Compound, Space group, Method, Density [g cm⁻³], Signed distance to the hull of all other phases (positive above) [meV atom⁻¹], Cohesive energy per atom [eV per atom]
PtSnS4, R-3m, r2SCAN+rVV10, 5.74, 35, 4.12
Ba2Se3, I41md, r2SCAN+rVV10, 5.36, 48, 4.41